Simulation summary

formula; space group; functional; remark; result
CuNb2O6; P-1, #2; vdW-DF-cx+U; not the ground state; largest on-site spin moment 0.750 μ_B
Sn3NbS2Se3; P3m1, #156; v2-sregTM; -; calculated band gap E_g 0.00 eV